Relaxed structures from a DFT study of Se on Si's site at the perfect screw dislocation in Si (Fd-3m)

They can include metastable forms and reference structures, such as a clean host or a free molecule. Learned potentials proposed many of the starting structures, and made any amorphous part.

The defect in the dipole's cell (SeSi575, charge +2), relaxed in r2SCAN:
576
Lattice="20.3435 -18.8596 1.9249 19.8426 18.8596 -1.9245 0 0 15.3992" pbc="T T T"
Si 28.89 9.818 -0.953
Si 13.282 8.969 -0.699
Si 26.657 9.074 -0.733
Si 13.276 6.611 -0.632
Si 15.504 9.768 -0.553
Si 24.411 13.012 -0.573
Si 17.763 5.875 -0.462
Si 24.439 5.926 -0.532
Si 19.98 6.683 -0.451
Si 19.974 9.039 -0.492
Si 22.194 9.846 -0.534
Si 15.507 12.125 -0.518
Si 22.189 12.204 -0.482
Si 17.724 12.931 -0.442
Si 17.79 3.522 -0.323
Si 17.705 15.285 -0.308
Si 19.914 16.105 -0.287
Si 13.568 -0.453 0.047
Si 15.733 0.363 -0.032
Si 32.527 0.37 -0.018
Si 39.061 0.389 0.012
Si 19.848 18.455 -0.04
Si 5.594 0.441 0.082
Si 24.638 -3.504 0.393
Si 13.503 -2.811 0.358
Si 5.484 2.785 0.359
Si 34.536 3.474 0.403
Si 28.742 0.611 0.488
Si 11.318 -3.7 0.644
Si 26.861 -2.699 0.551
Si 32.295 2.69 0.553
Si 7.717 3.507 0.607
Si 11.306 -6.019 0.72
Si 7.709 5.881 0.701
Si 29.145 -6.675 0.839
Si 30.012 6.68 0.855
Si 30.021 9.039 0.926
Si 9.054 -6.682 1.046
Si 9.924 6.647 1.047
Si 9.925 9.01 0.966
Si 31.362 -5.915 1.178
Si 27.761 6.014 1.172
Si 12.16 9.752 1.185
Si 25.544 9.853 1.238
Si 31.37 -3.54 1.303
Si 12.203 2.677 1.347
Si 27.737 3.692 1.263
Si 14.409 5.842 1.339
Si 25.545 12.217 1.301
Si 6.762 -2.663 1.38
Si 16.631 6.642 1.437
Si 23.321 6.709 1.403
Si 16.627 8.998 1.388
Si 23.318 9.067 1.373
Si 18.847 9.804 1.432
Si 14.385 12.902 1.397
Si 4.543 -3.485 1.503
Si 33.601 -2.813 1.545
Si 25.555 2.796 1.535
Si 14.424 3.484 1.488
Si 21.102 5.905 1.481
Si 18.841 12.159 1.476
Si 21.057 12.967 1.467
Si 10.284 -0.549 1.603
Si 18.913 2.736 1.635
Si 21.124 3.549 1.612
Si 21.029 15.321 1.609
Si 25.507 0.438 1.844
Si 33.533 -0.477 1.907
Si 23.339 -0.383 1.912
Si 2.195 0.417 1.909
Si 12.404 0.353 1.882
Si 18.986 0.386 1.897
Si 35.74 0.368 1.934
Si 16.78 -0.431 1.95
Si 6.673 -0.339 2.03
Si 19.158 -16.12 2.185
Si 21.37 -15.305 2.204
Si 21.274 -3.542 2.205
Si 16.831 -2.783 2.182
Si 21.347 -12.95 2.334
Si 19.086 -6.701 2.336
Si 21.305 -5.895 2.346
Si 14.619 -3.587 2.288
Si 23.484 -2.724 2.253
Si 35.664 2.709 2.28
Si 4.36 3.573 2.285
Si 16.883 -12.219 2.377
Si 23.566 -12.149 2.407
Si 16.874 -9.86 2.425
Si 23.563 -9.792 2.439
Si 19.097 -9.057 2.381
Si 14.632 -5.942 2.42
Si 14.656 -13.019 2.471
Si 25.786 -6.632 2.511
Si 10.154 -2.772 2.512
Si 12.414 -9.086 2.626
Si 25.784 -8.987 2.575
Si 12.416 -6.737 2.632
Si 28.038 -3.503 2.586
Si 31.143 3.505 2.595
Si 28.024 -5.871 2.7
Si 8.811 2.866 2.654
Si 31.15 5.869 2.709
Si 8.708 0.56 2.933
Si 28.776 0.595 2.944
Si 28.891 9.836 2.905
Si 7.934 -5.864 3.038
Si 11.058 5.843 3.039
Si 32.514 -6.757 3.104
Si 28.893 2.906 3.12
Si 26.66 9.086 3.143
Si 7.945 -3.495 3.156
Si 30.24 -2.773 3.224
Si 11.06 3.478 3.181
Si 13.284 6.623 3.225
Si 26.653 6.731 3.154
Si 13.283 8.982 3.155
Si 24.434 5.939 3.328
Si 15.506 9.771 3.298
Si 22.191 9.838 3.314
Si 15.505 12.126 3.331
Si 24.408 13 3.266
Si 17.756 5.868 3.386
Si 19.975 6.677 3.396
Si 19.971 9.033 3.355
Si 22.188 12.195 3.365
Si 17.721 12.935 3.41
Si 34.723 -3.604 3.463
Si 3.394 -2.718 3.486
Si 15.563 2.7 3.472
Si 17.779 3.512 3.523
Si 24.443 3.585 3.455
Si 17.699 15.29 3.546
Si 36.932 -2.789 3.559
Si 22.236 2.771 3.56
Si 19.908 16.106 3.569
Si 26.737 -0.345 3.741
Si 3.237 -0.379 3.825
Si 36.893 -0.438 3.809
Si 15.607 0.357 3.827
Si 22.28 0.421 3.818
Si 39.092 0.386 3.847
Si 19.833 18.455 3.842
Si 13.381 -0.458 3.929
Si 20.093 -0.403 3.85
Si 5.403 0.435 3.901
Si 32.503 0.369 3.9
Si 22.493 -16.094 4.103
Si 18.038 -15.34 4.145
Si 17.947 -3.569 4.123
Si 20.157 -2.754 4.099
Si 24.627 -3.494 4.238
Si 13.491 -2.802 4.208
Si 30.396 -0.561 4.157
Si 5.47 2.793 4.211
Si 18.009 -12.984 4.281
Si 24.685 -12.934 4.334
Si 20.229 -12.179 4.268
Si 20.219 -9.822 4.308
Si 22.442 -9.02 4.348
Si 15.754 -6.724 4.332
Si 22.433 -6.662 4.296
Si 17.972 -5.923 4.255
Si 34.526 3.497 4.263
Si 13.54 -12.234 4.443
Si 15.758 -9.08 4.366
Si 24.655 -5.855 4.391
Si 26.845 -2.673 4.359
Si 32.305 2.694 4.411
Si 26.908 -12.156 4.504
Si 13.539 -9.881 4.505
Si 26.908 -9.802 4.515
Si 11.258 -3.522 4.459
Si 7.655 3.681 4.494
Si 11.266 -5.897 4.556
Si 7.667 5.999 4.567
Si 29.146 -6.699 4.685
Si 30.015 6.668 4.699
Si 29.138 -9.056 4.76
Si 9.929 9.012 4.815
Si 30.02 9.029 4.77
Si 9.05 -6.661 4.905
Si 9.92 6.656 4.892
Si 31.397 -6.034 5.008
Si 27.791 5.925 5.039
Si 31.417 -3.715 5.076
Si 27.781 3.563 5.133
Si 12.163 9.748 5.055
Si 25.528 9.879 5.09
Si 6.772 -2.695 5.201
Si 12.213 2.648 5.226
Si 14.408 5.832 5.193
Si 16.628 8.995 5.238
Si 23.311 9.07 5.226
Si 25.53 12.231 5.156
Si 4.55 -3.503 5.34
Si 14.433 3.469 5.346
Si 21.094 5.909 5.332
Si 16.631 6.637 5.29
Si 23.311 6.714 5.258
Si 18.85 9.802 5.282
Si 18.846 12.159 5.324
Si 14.386 12.9 5.251
Si 21.065 12.97 5.316
Si 33.596 -2.816 5.384
Si 25.564 2.798 5.382
Si 8.688 0.531 5.454
Si 18.904 2.738 5.483
Si 21.114 3.555 5.463
Si 21.041 15.326 5.455
Si 33.668 -0.46 5.721
Si 6.569 -0.372 5.735
Si 18.97 0.387 5.728
Si 25.634 0.451 5.651
Si 16.779 -0.433 5.756
Si 23.425 -0.375 5.755
Si 2.196 0.414 5.813
Si 35.83 0.364 5.782
Si 12.302 0.323 5.876
Si 19.167 -16.124 6.032
Si 16.825 -2.783 6.024
Si 21.378 -15.314 6.051
Si 14.614 -3.591 6.134
Si 21.278 -3.534 6.057
Si 23.491 -2.717 6.104
Si 35.679 2.704 6.117
Si 4.356 3.57 6.142
Si 21.352 -12.959 6.182
Si 16.886 -12.207 6.229
Si 19.099 -9.05 6.233
Si 19.089 -6.694 6.19
Si 21.308 -5.889 6.197
Si 14.664 -13.006 6.331
Si 23.571 -12.159 6.257
Si 16.878 -9.851 6.278
Si 23.561 -9.803 6.287
Si 14.632 -5.945 6.261
Si 12.408 -9.082 6.448
Si 25.788 -9.025 6.417
Si 12.409 -6.726 6.434
Si 25.778 -6.665 6.351
Si 28.001 -3.524 6.388
Si 8.82 2.753 6.362
Si 31.123 3.495 6.442
Si 28.004 -5.888 6.535
Si 10.164 -2.881 6.505
Si 31.137 5.864 6.561
Si 30.356 -0.593 6.652
Si 28.889 9.824 6.749
Si 10.267 -0.576 6.782
Si 7.917 -5.858 6.897
Si 30.245 -2.905 6.906
Si 11.041 5.843 6.885
Si 32.519 -6.766 6.974
Si 7.916 -3.494 7.036
Si 11.029 3.475 7.005
Si 26.643 6.746 6.966
Si 13.283 8.966 7.011
Si 26.653 9.09 6.972
Si 28.902 2.801 7.051
Si 13.277 6.609 7.075
Si 15.505 9.766 7.148
Si 24.412 13.01 7.13
Si 17.763 5.875 7.24
Si 24.434 5.936 7.172
Si 19.974 9.039 7.209
Si 22.195 9.846 7.168
Si 15.508 12.123 7.18
Si 22.19 12.203 7.22
Si 34.718 -3.606 7.299
Si 3.415 -2.721 7.329
Si 15.58 2.706 7.333
Si 24.442 3.581 7.302
Si 19.981 6.683 7.252
Si 17.724 12.93 7.259
Si 36.924 -2.788 7.416
Si 22.233 2.771 7.404
Si 17.79 3.522 7.38
Si 17.704 15.284 7.391
Si 19.913 16.104 7.414
Si 32.378 0.325 7.576
Si 22.279 0.42 7.638
Si 13.571 -0.451 7.748
Si 3.369 -0.378 7.687
Si 20.075 -0.402 7.687
Si 26.609 -0.388 7.673
Si 36.87 -0.441 7.691
Si 15.737 0.365 7.671
Si 39.06 0.387 7.721
Si 19.844 18.454 7.666
Si 5.594 0.441 7.784
Si 28.712 0.562 7.844
Si 20.152 -2.752 7.948
Si 22.487 -16.093 7.966
Si 18.044 -15.336 7.989
Si 17.941 -3.563 7.971
Si 18.014 -12.982 8.127
Si 20.232 -12.179 8.114
Si 22.43 -6.668 8.144
Si 17.966 -5.919 8.105
Si 24.624 -3.516 8.082
Si 13.505 -2.809 8.059
Si 5.484 2.785 8.06
Si 34.524 3.478 8.092
Si 24.686 -12.935 8.195
Si 20.221 -9.824 8.156
Si 15.753 -9.077 8.217
Si 22.442 -9.024 8.196
Si 15.746 -6.721 8.184
Si 24.652 -5.872 8.233
Si 26.841 -2.706 8.202
Si 32.307 2.652 8.218
Si 13.527 -12.221 8.292
Si 11.319 -3.698 8.345
Si 7.716 3.507 8.309
Si 26.901 -12.139 8.403
Si 13.525 -9.857 8.352
Si 26.902 -9.79 8.392
Si 11.307 -6.017 8.42
Si 7.708 5.881 8.402
Si 29.139 -6.699 8.522
Si 30.014 6.681 8.55
Si 29.139 -9.057 8.61
Si 30.022 9.039 8.624
Si 9.055 -6.678 8.747
Si 9.924 6.648 8.749
Si 9.924 9.012 8.668
Si 31.37 -5.979 8.85
Si 31.395 -3.633 8.879
Si 27.749 3.703 8.941
Si 27.762 6.02 8.87
Si 12.157 9.759 8.896
Si 25.544 9.855 8.947
Si 12.203 2.677 9.049
Si 14.409 5.843 9.045
Si 25.545 12.218 9.007
Si 6.763 -2.664 9.081
Si 16.631 6.643 9.139
Si 23.321 6.712 9.109
Si 16.627 8.999 9.09
Si 23.318 9.068 9.077
Si 18.847 9.804 9.134
Si 14.383 12.902 9.094
Si 4.545 -3.487 9.204
Si 33.585 -2.824 9.229
Si 25.569 2.801 9.226
Si 14.424 3.485 9.192
Si 21.103 5.905 9.185
Si 18.841 12.159 9.177
Si 21.058 12.967 9.168
Si 10.285 -0.548 9.303
Si 18.915 2.736 9.339
Si 21.125 3.55 9.318
Si 21.03 15.321 9.309
Si 33.466 -0.478 9.507
Si 25.499 0.44 9.528
Si 23.333 -0.381 9.62
Si 2.193 0.417 9.614
Si 12.405 0.354 9.583
Si 18.988 0.387 9.607
Si 35.699 0.364 9.62
Si 16.782 -0.43 9.655
Si 6.675 -0.339 9.73
Si 19.156 -16.121 9.886
Si 21.368 -15.306 9.905
Si 21.276 -3.541 9.905
Si 16.832 -2.783 9.885
Si 23.488 -2.723 9.948
Si 21.345 -12.952 10.034
Si 19.088 -6.699 10.037
Si 21.307 -5.894 10.046
Si 14.62 -3.586 9.99
Si 35.649 2.708 9.97
Si 4.36 3.575 9.986
Si 16.883 -12.217 10.075
Si 23.564 -12.151 10.108
Si 16.875 -9.858 10.125
Si 23.561 -9.794 10.138
Si 19.098 -9.056 10.081
Si 14.633 -5.941 10.12
Si 14.658 -13.018 10.166
Si 25.78 -6.64 10.203
Si 28.01 -3.524 10.228
Si 10.154 -2.771 10.213
Si 12.415 -9.084 10.325
Si 25.782 -8.993 10.272
Si 12.418 -6.736 10.332
Si 28.749 0.6 10.314
Si 31.158 3.498 10.25
Si 28.019 -5.886 10.382
Si 8.812 2.867 10.355
Si 31.155 5.862 10.398
Si 8.71 0.561 10.632
Si 28.893 9.832 10.605
Si 7.935 -5.864 10.739
Si 11.058 5.847 10.741
Si 32.508 -6.746 10.81
Si 30.255 -2.883 10.784
Si 28.923 2.875 10.767
Si 26.664 9.075 10.85
Si 7.946 -3.495 10.857
Si 11.06 3.481 10.882
Si 13.282 6.631 10.929
Si 26.663 6.716 10.861
Si 13.279 8.993 10.864
Si 24.44 5.934 11.029
Si 15.505 9.776 10.999
Si 22.191 9.839 11.016
Si 15.502 12.132 11.031
Si 24.408 13.001 10.969
Si 34.721 -3.603 11.144
Si 30.522 -0.614 11.057
Si 17.756 5.868 11.087
Si 19.975 6.677 11.098
Si 19.971 9.033 11.057
Si 22.188 12.196 11.066
Si 17.719 12.937 11.11
Si 3.395 -2.718 11.186
Si 15.563 2.698 11.173
Si 17.779 3.512 11.225
Si 24.458 3.579 11.152
Si 17.697 15.293 11.244
Si 36.927 -2.788 11.256
Si 22.248 2.768 11.263
Si 19.907 16.108 11.267
Si 26.794 -0.355 11.391
Si 3.24 -0.378 11.525
Si 36.859 -0.436 11.498
Si 15.605 0.356 11.529
Si 22.298 0.419 11.535
Si 39.071 0.387 11.545
Si 19.83 18.457 11.534
Si 13.38 -0.459 11.63
Si 20.107 -0.402 11.56
Si 5.406 0.437 11.601
Si 32.504 0.393 11.595
Si 22.493 -16.093 11.804
Si 18.029 -15.344 11.843
Si 17.953 -3.568 11.824
Si 20.164 -2.753 11.802
Si 24.641 -3.49 11.929
Si 13.49 -2.802 11.908
Si 5.472 2.795 11.911
Si 18.005 -12.986 11.979
Si 24.687 -12.93 12.035
Si 20.227 -12.18 11.968
Si 20.22 -9.822 12.008
Si 22.444 -9.018 12.048
Si 15.756 -6.723 12.032
Si 22.439 -6.658 11.995
Si 17.974 -5.923 11.956
Si 26.871 -2.671 12.03
Si 34.518 3.494 11.959
Si 13.541 -12.234 12.137
Si 15.759 -9.08 12.065
Si 24.665 -5.851 12.087
Si 32.284 2.714 12.101
Si 26.91 -12.15 12.205
Si 13.54 -9.881 12.203
Si 26.91 -9.793 12.216
Si 11.258 -3.524 12.159
Si 7.657 3.685 12.194
Si 11.266 -5.898 12.256
Si 7.669 6.004 12.267
Si 29.142 -6.68 12.382
Si 30.02 6.654 12.392
Si 29.14 -9.042 12.461
Si 9.928 9.026 12.516
Si 30.02 9.019 12.468
Si 9.051 -6.664 12.606
Si 9.921 6.666 12.591
Si 31.383 -5.983 12.71
Si 27.811 5.875 12.735
Si 31.41 -3.634 12.764
Si 27.819 3.489 12.829
Si 12.154 9.783 12.756
Si 25.531 9.874 12.79
Si 6.772 -2.695 12.901
Si 12.213 2.647 12.926
Si 14.409 5.83 12.891
Si 16.628 8.997 12.937
Si 23.313 9.067 12.926
Si 25.531 12.228 12.857
Si 4.551 -3.502 13.041
Si 14.432 3.468 13.044
Si 21.097 5.907 13.031
Si 16.63 6.639 12.989
Si 23.314 6.71 12.956
Si 18.849 9.804 12.981
Si 18.845 12.161 13.023
Si 14.384 12.907 12.953
Si 21.064 12.972 13.015
Si 33.61 -2.826 13.081
Si 25.585 2.785 13.078
Si 8.689 0.532 13.152
Si 18.908 2.736 13.182
Si 21.118 3.553 13.161
Si 21.04 15.328 13.153
Si 25.723 0.443 13.349
Si 33.637 -0.482 13.42
Si 6.57 -0.371 13.434
Si 18.97 0.385 13.429
Si 16.78 -0.435 13.456
Si 23.485 -0.374 13.456
Si 2.195 0.416 13.508
Si 35.806 0.367 13.485
Si 12.299 0.323 13.576
Si 19.162 -16.123 13.73
Si 16.825 -2.784 13.724
Si 21.376 -15.312 13.75
Si 14.614 -3.593 13.834
Si 21.294 -3.53 13.757
Si 23.514 -2.715 13.805
Si 35.672 2.707 13.814
Si 4.357 3.574 13.841
Si 21.353 -12.955 13.882
Si 16.883 -12.21 13.928
Si 19.1 -9.049 13.933
Si 19.093 -6.693 13.89
Si 21.315 -5.886 13.898
Si 14.659 -13.007 14.028
Si 23.574 -12.152 13.957
Si 16.877 -9.852 13.977
Si 23.568 -9.793 13.987
Si 14.631 -5.947 13.961
Si 12.408 -9.087 14.147
Si 25.797 -9.009 14.118
Si 12.408 -6.729 14.133
Si 25.79 -6.642 14.055
Si 27.993 -3.479 14.102
Si 8.82 2.754 14.06
Si 28.025 -5.861 14.243
Si 10.163 -2.882 14.205
Si 31.125 3.496 14.155
Si 31.136 5.867 14.266
Si 10.265 -0.576 14.482
Si 7.917 -5.86 14.596
Se 30.393 -0.512 14.612
Si 11.041 5.845 14.581
Si 32.501 -6.715 14.689
Si 7.915 -3.495 14.735
Si 30.251 -2.923 14.661
Si 11.029 3.477 14.702
Si 26.653 6.723 14.655
Si 28.927 2.768 14.801
Si 34.719 -3.6 15.013
Si 3.414 -2.718 15.027
Si 15.58 2.704 15.029
Si 24.451 3.571 14.996
Si 36.926 -2.785 15.115
Si 22.238 2.766 15.1
Si 22.297 0.414 15.328
Si 3.369 -0.376 15.382
Si 20.087 -0.404 15.379
Si 26.688 -0.379 15.41
Si 36.872 -0.437 15.388
Si 20.157 -2.753 15.644
Si 22.488 -16.091 15.663
Si 18.042 -15.337 15.689
Si 17.944 -3.564 15.669
Si 18.012 -12.983 15.826
Si 20.232 -12.178 15.814
Si 22.437 -6.663 15.845
Si 17.966 -5.92 15.804
Si 24.689 -12.93 15.894
Si 20.223 -9.823 15.855
Si 15.753 -9.079 15.917
Si 22.445 -9.019 15.896
Si 15.746 -6.722 15.883
Si 24.661 -5.862 15.94
Si 13.527 -12.224 15.993
Si 26.904 -12.131 16.102
Si 13.524 -9.859 16.052
Si 26.907 -9.779 16.093
Si 29.143 -9.04 16.313
